{"formula": "triclinic ordered ScTe1.75Se0.25", "sg": "P1", "xc": "DFT-HSE06", "excess enthalpy over a mechanical mixture of C2/m ScSe2 and C2/m ScTe2 [meV/atom]": 18.74}